Computed values

Crystal, Space group, System, Theory, Ionization energy [eV]
Hf₄SnS₁₀, C2/m, "ultrathin sheet, 1 monolayer", HSE06+D3, 7.12